DFT results

TlYTe2 (space group R-3m) by AMSET without the carriers' screening of phonons (r2SCAN's bands fitted to HSE06's, with spin-orbit coupling) -> share of polar phonons in the pure crystal's scattering of electrons at 900 K 97 %, ratio of the best axis's peak power factor with electrons at 900 K by AMSET to the worst axis's at that doping 16.7, peak power factor with electrons at 900 K by AMSET along the best axis 24.5 μW/(cm K²), conductivity with 10¹⁹ electrons per cm³ at 900 K by AMSET 10 S/cm, mobility with 10¹⁹ electrons per cm³ at 900 K by AMSET 6 cm²/(V s)
Pt₂NaSe₃ (space group P6₃mc) by AMSET without the carriers' screening of phonons (r2SCAN's bands fitted to HSE06's, with spin-orbit coupling) -> share of polar phonons in the pure crystal's scattering of electrons at 900 K 93 %, ratio of the best axis's peak power factor with electrons at 900 K by AMSET to the worst axis's at that doping 32.6, peak power factor with electrons at 900 K by AMSET along the best axis 49.9 μW/(cm K²), conductivity with 10¹⁹ electrons per cm³ at 900 K by AMSET 30 S/cm, mobility with 10¹⁹ electrons per cm³ at 900 K by AMSET 18 cm²/(V s)
Al₂CaSb₂O₇ (space group R32) by AMSET without the carriers' screening of phonons (r2SCAN's bands fitted to HSE06's, with spin-orbit coupling) -> share of polar phonons in the pure crystal's scattering of electrons at 900 K 96 %, ratio of the best axis's peak power factor with electrons at 900 K by AMSET to the worst axis's at that doping 60.7, peak power factor with electrons at 900 K by AMSET along the best axis 7.0 μW/(cm K²), conductivity with 10¹⁹ electrons per cm³ at 900 K by AMSET 4 S/cm, mobility with 10¹⁹ electrons per cm³ at 900 K by AMSET 2 cm²/(V s)
IrLaO₃ (space group Pnma) by AMSET without the carriers' screening of phonons (r2SCAN's bands fitted to HSE06's, with spin-orbit coupling) -> share of polar phonons in the pure crystal's scattering of electrons at 900 K 80 %, ratio of the best axis's peak power factor with electrons at 900 K by AMSET to the worst axis's at that doping 2.3, peak power factor with electrons at 900 K by AMSET along the best axis 13.5 μW/(cm K²), conductivity with 10¹⁹ electrons per cm³ at 900 K by AMSET 2 S/cm, mobility with 10¹⁹ electrons per cm³ at 900 K by AMSET 1 cm²/(V s)
zircon-type YAsO₄ (space group I4₁/amd) by AMSET without the carriers' screening of phonons (r2SCAN's bands fitted to HSE06's, with spin-orbit coupling) -> share of polar phonons in the pure crystal's scattering of electrons at 900 K 99 %, ratio of the best axis's peak power factor with electrons at 900 K by AMSET to the worst axis's at that doping 1.2, peak power factor with electrons at 900 K by AMSET along the best axis 2.3 μW/(cm K²), conductivity with 10¹⁹ electrons per cm³ at 900 K by AMSET 9 S/cm, mobility with 10¹⁹ electrons per cm³ at 900 K by AMSET 6 cm²/(V s)
MgSnP2 (space group I-42d) by AMSET without the carriers' screening of phonons (r2SCAN's bands fitted to HSE06's, with spin-orbit coupling) -> share of polar phonons in the pure crystal's scattering of electrons at 900 K 92 %, ratio of the best axis's peak power factor with electrons at 900 K by AMSET to the worst axis's at that doping 1.8, peak power factor with electrons at 900 K by AMSET along the best axis 44.9 μW/(cm K²), conductivity with 10¹⁹ electrons per cm³ at 900 K by AMSET 83 S/cm, mobility with 10¹⁹ electrons per cm³ at 900 K by AMSET 52 cm²/(V s)
CdBi₄Se₇ (space group P3̄m1) by AMSET without the carriers' screening of phonons (r2SCAN's bands fitted to HSE06's, with spin-orbit coupling) -> share of polar phonons in the pure crystal's scattering of electrons at 900 K 93 %, ratio of the best axis's peak power factor with electrons at 900 K by AMSET to the worst axis's at that doping 1000, peak power factor with electrons at 900 K by AMSET along the best axis 4.6 μW/(cm K²), conductivity with 10¹⁹ electrons per cm³ at 900 K by AMSET 71 S/cm, mobility with 10¹⁹ electrons per cm³ at 900 K by AMSET 35 cm²/(V s)
Zn₂SrN₂ (space group P3̄m1) by AMSET without the carriers' screening of phonons (r2SCAN's bands fitted to HSE06's, with spin-orbit coupling) -> share of polar phonons in the pure crystal's scattering of electrons at 900 K 99 %, ratio of the best axis's peak power factor with electrons at 900 K by AMSET to the worst axis's at that doping 1.0, peak power factor with electrons at 900 K by AMSET along the best axis 4.1 μW/(cm K²), conductivity with 10¹⁹ electrons per cm³ at 900 K by AMSET 80 S/cm, mobility with 10¹⁹ electrons per cm³ at 900 K by AMSET 50 cm²/(V s)
Bi2CdO2Se2 (space group P42/nmc) by AMSET without the carriers' screening of phonons (r2SCAN's bands fitted to HSE06's, with spin-orbit coupling) -> share of polar phonons in the pure crystal's scattering of electrons at 900 K 96 %, ratio of the best axis's peak power factor with electrons at 900 K by AMSET to the worst axis's at that doping 10.0, peak power factor with electrons at 900 K by AMSET along the best axis 10.9 μW/(cm K²), conductivity with 10¹⁹ electrons per cm³ at 900 K by AMSET 21 S/cm, mobility with 10¹⁹ electrons per cm³ at 900 K by AMSET 13 cm²/(V s)
MgCaS₂ (space group R3̄m) by AMSET without the carriers' screening of phonons (r2SCAN's bands fitted to HSE06's, with spin-orbit coupling) -> share of polar phonons in the pure crystal's scattering of electrons at 900 K 98 %, ratio of the best axis's peak power factor with electrons at 900 K by AMSET to the worst axis's at that doping 1.2, peak power factor with electrons at 900 K by AMSET along the best axis 11.0 μW/(cm K²), conductivity with 10¹⁹ electrons per cm³ at 900 K by AMSET 13 S/cm, mobility with 10¹⁹ electrons per cm³ at 900 K by AMSET 8 cm²/(V s)
KPt2Se3 (space group R-3m) by AMSET without the carriers' screening of phonons (r2SCAN's bands fitted to HSE06's, with spin-orbit coupling) -> share of polar phonons in the pure crystal's scattering of electrons at 900 K 92 %, ratio of the best axis's peak power factor with electrons at 900 K by AMSET to the worst axis's at that doping 2.0, peak power factor with electrons at 900 K by AMSET along the best axis 23.1 μW/(cm K²), conductivity with 10¹⁹ electrons per cm³ at 900 K by AMSET 43 S/cm, mobility with 10¹⁹ electrons per cm³ at 900 K by AMSET 27 cm²/(V s)
Sr2GeO4 (space group P21/c) by AMSET without the carriers' screening of phonons (r2SCAN's bands fitted to HSE06's, with spin-orbit coupling) -> share of polar phonons in the pure crystal's scattering of electrons at 900 K 99 %, ratio of the best axis's peak power factor with electrons at 900 K by AMSET to the worst axis's at that doping 1.1, peak power factor with electrons at 900 K by AMSET along the best axis 1.9 μW/(cm K²), conductivity with 10¹⁹ electrons per cm³ at 900 K by AMSET 9 S/cm, mobility with 10¹⁹ electrons per cm³ at 900 K by AMSET 6 cm²/(V s)
Pd₂BiLiO₄ (space group P4/nmm) by AMSET without the carriers' screening of phonons (r2SCAN's bands fitted to HSE06's, with spin-orbit coupling) -> share of polar phonons in the pure crystal's scattering of electrons at 900 K 98 %, ratio of the best axis's peak power factor with electrons at 900 K by AMSET to the worst axis's at that doping 1.2, peak power factor with electrons at 900 K by AMSET along the best axis 10.5 μW/(cm K²), conductivity with 10¹⁹ electrons per cm³ at 900 K by AMSET 17 S/cm, mobility with 10¹⁹ electrons per cm³ at 900 K by AMSET 10 cm²/(V s)
GaScO₃ (space group Pnma) by AMSET without the carriers' screening of phonons (r2SCAN's bands fitted to HSE06's, with spin-orbit coupling) -> share of polar phonons in the pure crystal's scattering of electrons at 900 K 99 %, ratio of the best axis's peak power factor with electrons at 900 K by AMSET to the worst axis's at that doping 1.5, peak power factor with electrons at 900 K by AMSET along the best axis 1.7 μW/(cm K²), conductivity with 10¹⁹ electrons per cm³ at 900 K by AMSET 9 S/cm, mobility with 10¹⁹ electrons per cm³ at 900 K by AMSET 6 cm²/(V s)
BeMgGe₂As₄ (space group I4̄), temperature: 900, bands: hse06, carriers: electrons, doping: 19 by AMSET without the carriers' screening of phonons (r2SCAN's bands fitted to HSE06's, with spin-orbit coupling) -> share of polar phonons in the pure crystal's scattering of electrons at 900 K 89 %, rate at which polar phonons scatter electrons in the pure crystal at 900 K 35.0 per ps, conductivity with 10¹⁹ electrons per cm³ at 900 K by AMSET 166 S/cm, Seebeck coefficient with 10¹⁹ electrons per cm³ at 900 K by AMSET -330 μV/K
cubic Sn₂K₂O₃ by AMSET without the carriers' screening of phonons (r2SCAN's bands fitted to HSE06's, with spin-orbit coupling) -> share of polar phonons in the pure crystal's scattering of electrons at 900 K 98 %, ratio of the best axis's peak power factor with electrons at 900 K by AMSET to the worst axis's at that doping 1.0, peak power factor with electrons at 900 K by AMSET along the best axis 15.2 μW/(cm K²), conductivity with 10¹⁹ electrons per cm³ at 900 K by AMSET 9 S/cm, mobility with 10¹⁹ electrons per cm³ at 900 K by AMSET 5 cm²/(V s)
Ba2BiInS5 (space group Cmc21) by AMSET without the carriers' screening of phonons (r2SCAN's bands fitted to HSE06's, with spin-orbit coupling) -> share of polar phonons in the pure crystal's scattering of electrons at 900 K 92 %, ratio of the best axis's peak power factor with electrons at 900 K by AMSET to the worst axis's at that doping 54.0, peak power factor with electrons at 900 K by AMSET along the best axis 11.9 μW/(cm K²), conductivity with 10¹⁹ electrons per cm³ at 900 K by AMSET 4 S/cm, mobility with 10¹⁹ electrons per cm³ at 900 K by AMSET 2 cm²/(V s)
Tl2Cu2SnS4 (space group Ibam) by AMSET without the carriers' screening of phonons (r2SCAN's bands fitted to HSE06's, with spin-orbit coupling) -> share of polar phonons in the pure crystal's scattering of electrons at 900 K 99 %, ratio of the best axis's peak power factor with electrons at 900 K by AMSET to the worst axis's at that doping 2.9, peak power factor with electrons at 900 K by AMSET along the best axis 4.7 μW/(cm K²), conductivity with 10¹⁹ electrons per cm³ at 900 K by AMSET 14 S/cm, mobility with 10¹⁹ electrons per cm³ at 900 K by AMSET 9 cm²/(V s)
orthorhombic SnCd₂O₄ by AMSET without the carriers' screening of phonons (r2SCAN's bands fitted to HSE06's, with spin-orbit coupling) -> share of polar phonons in the pure crystal's scattering of electrons at 900 K 99 %, ratio of the best axis's peak power factor with electrons at 900 K by AMSET to the worst axis's at that doping 1.0, peak power factor with electrons at 900 K by AMSET along the best axis 2.8 μW/(cm K²), conductivity with 10¹⁹ electrons per cm³ at 900 K by AMSET 40 S/cm, mobility with 10¹⁹ electrons per cm³ at 900 K by AMSET 25 cm²/(V s)
ZnCu₂SiSe₃S (space group Cm) by AMSET without the carriers' screening of phonons (r2SCAN's bands fitted to HSE06's, with spin-orbit coupling) -> share of polar phonons in the pure crystal's scattering of electrons at 900 K 92 %, ratio of the best axis's peak power factor with electrons at 900 K by AMSET to the worst axis's at that doping 1.4, peak power factor with electrons at 900 K by AMSET along the best axis 9.0 μW/(cm K²), conductivity with 10¹⁹ electrons per cm³ at 900 K by AMSET 118 S/cm, mobility with 10¹⁹ electrons per cm³ at 900 K by AMSET 74 cm²/(V s)
ScBiO₄ (space group P2/c) by AMSET without the carriers' screening of phonons (r2SCAN's bands fitted to HSE06's, with spin-orbit coupling) -> share of polar phonons in the pure crystal's scattering of electrons at 900 K 98 %, ratio of the best axis's peak power factor with electrons at 900 K by AMSET to the worst axis's at that doping 2.8, peak power factor with electrons at 900 K by AMSET along the best axis 4.9 μW/(cm K²), conductivity with 10¹⁹ electrons per cm³ at 900 K by AMSET 13 S/cm, mobility with 10¹⁹ electrons per cm³ at 900 K by AMSET 8 cm²/(V s)
Mg₄Se₃S (space group R3m) by AMSET without the carriers' screening of phonons (r2SCAN's bands fitted to HSE06's, with spin-orbit coupling) -> share of polar phonons in the pure crystal's scattering of electrons at 900 K 96 %, ratio of the best axis's peak power factor with electrons at 900 K by AMSET to the worst axis's at that doping 1.0, peak power factor with electrons at 900 K by AMSET along the best axis 3.8 μW/(cm K²), conductivity with 10¹⁹ electrons per cm³ at 900 K by AMSET 43 S/cm, mobility with 10¹⁹ electrons per cm³ at 900 K by AMSET 27 cm²/(V s)
Zn₂MgSe₃ (space group Cc) by AMSET without the carriers' screening of phonons (r2SCAN's bands fitted to HSE06's, with spin-orbit coupling) -> share of polar phonons in the pure crystal's scattering of electrons at 900 K 95 %, ratio of the best axis's peak power factor with electrons at 900 K by AMSET to the worst axis's at that doping 1.0, peak power factor with electrons at 900 K by AMSET along the best axis 4.6 μW/(cm K²), conductivity with 10¹⁹ electrons per cm³ at 900 K by AMSET 84 S/cm, mobility with 10¹⁹ electrons per cm³ at 900 K by AMSET 52 cm²/(V s)
chalcopyrite ZnSiAs2 (space group I-42d) by AMSET without the carriers' screening of phonons (r2SCAN's bands fitted to HSE06's, with spin-orbit coupling) -> share of polar phonons in the pure crystal's scattering of electrons at 900 K 87 %, ratio of the best axis's peak power factor with electrons at 900 K by AMSET to the worst axis's at that doping 1.1, peak power factor with electrons at 900 K by AMSET along the best axis 76.1 μW/(cm K²), conductivity with 10¹⁹ electrons per cm³ at 900 K by AMSET 130 S/cm, mobility with 10¹⁹ electrons per cm³ at 900 K by AMSET 81 cm²/(V s)
InLa₃O₆ (space group Cmc2₁) by AMSET without the carriers' screening of phonons (r2SCAN's bands fitted to HSE06's, with spin-orbit coupling) -> share of polar phonons in the pure crystal's scattering of electrons at 900 K 99 %, ratio of the best axis's peak power factor with electrons at 900 K by AMSET to the worst axis's at that doping 1.2, peak power factor with electrons at 900 K by AMSET along the best axis 1.9 μW/(cm K²), conductivity with 10¹⁹ electrons per cm³ at 900 K by AMSET 7 S/cm, mobility with 10¹⁹ electrons per cm³ at 900 K by AMSET 5 cm²/(V s)
ZnCd₄Te₅ (space group I4̄), temperature: 900, bands: hse06, carriers: electrons, doping: 19 by AMSET without the carriers' screening of phonons (r2SCAN's bands fitted to HSE06's, with spin-orbit coupling) -> share of polar phonons in the pure crystal's scattering of electrons at 900 K 93 %, rate at which polar phonons scatter electrons in the pure crystal at 900 K 89.2 per ps, Seebeck coefficient with 10¹⁹ electrons per cm³ at 900 K by AMSET -172 μV/K
Sc₂CaO₄ (space group Pnma) by AMSET without the carriers' screening of phonons (r2SCAN's bands fitted to HSE06's, with spin-orbit coupling) -> share of polar phonons in the pure crystal's scattering of electrons at 900 K 100 %, ratio of the best axis's peak power factor with electrons at 900 K by AMSET to the worst axis's at that doping 8.0, peak power factor with electrons at 900 K by AMSET along the best axis 4.8 μW/(cm K²), conductivity with 10¹⁹ electrons per cm³ at 900 K by AMSET 4 S/cm, mobility with 10¹⁹ electrons per cm³ at 900 K by AMSET 3 cm²/(V s)
Sn7GeO16 (space group Immm) by AMSET without the carriers' screening of phonons (r2SCAN's bands fitted to HSE06's, with spin-orbit coupling) -> share of polar phonons in the pure crystal's scattering of electrons at 900 K 98 %, ratio of the best axis's peak power factor with electrons at 900 K by AMSET to the worst axis's at that doping 1.2, peak power factor with electrons at 900 K by AMSET along the best axis 3.1 μW/(cm K²), conductivity with 10¹⁹ electrons per cm³ at 900 K by AMSET 35 S/cm, mobility with 10¹⁹ electrons per cm³ at 900 K by AMSET 22 cm²/(V s)
Sc₃YS₆ (space group P2₁/m) by AMSET without the carriers' screening of phonons (r2SCAN's bands fitted to HSE06's, with spin-orbit coupling) -> share of polar phonons in the pure crystal's scattering of electrons at 900 K 97 %, ratio of the best axis's peak power factor with electrons at 900 K by AMSET to the worst axis's at that doping 12.5, peak power factor with electrons at 900 K by AMSET along the best axis 10.7 μW/(cm K²), conductivity with 10¹⁹ electrons per cm³ at 900 K by AMSET 9 S/cm, mobility with 10¹⁹ electrons per cm³ at 900 K by AMSET 6 cm²/(V s)
Zn₅SeS₄ (space group I4̄m2) by AMSET without the carriers' screening of phonons (r2SCAN's bands fitted to HSE06's, with spin-orbit coupling) -> share of polar phonons in the pure crystal's scattering of electrons at 900 K 96 %, ratio of the best axis's peak power factor with electrons at 900 K by AMSET to the worst axis's at that doping 1.0, peak power factor with electrons at 900 K by AMSET along the best axis 4.7 μW/(cm K²), conductivity with 10¹⁹ electrons per cm³ at 900 K by AMSET 70 S/cm, mobility with 10¹⁹ electrons per cm³ at 900 K by AMSET 44 cm²/(V s)
MoTeSe (space group P3̄m1) by AMSET without the carriers' screening of phonons (r2SCAN's bands fitted to HSE06's, with spin-orbit coupling) -> share of polar phonons in the pure crystal's scattering of electrons at 900 K 67 %, ratio of the best axis's peak power factor with electrons at 900 K by AMSET to the worst axis's at that doping 1.9, peak power factor with electrons at 900 K by AMSET along the best axis 85.3 μW/(cm K²), conductivity with 10¹⁹ electrons per cm³ at 900 K by AMSET 47 S/cm, mobility with 10¹⁹ electrons per cm³ at 900 K by AMSET 29 cm²/(V s)
MgCd7O8 (space group P3m1) by AMSET without the carriers' screening of phonons (r2SCAN's bands fitted to HSE06's, with spin-orbit coupling) -> share of polar phonons in the pure crystal's scattering of electrons at 900 K 86 %, ratio of the best axis's peak power factor with electrons at 900 K by AMSET to the worst axis's at that doping 1.0, peak power factor with electrons at 900 K by AMSET along the best axis 4.3 μW/(cm K²), conductivity with 10¹⁹ electrons per cm³ at 900 K by AMSET 51 S/cm, mobility with 10¹⁹ electrons per cm³ at 900 K by AMSET 32 cm²/(V s)